Calculated properties

| crystal | space group | method | theoretical smallest direct gap [eV] |
|---|---|---|---|
| Sb2STe2 | C2/m | HSE06 | 0.384 |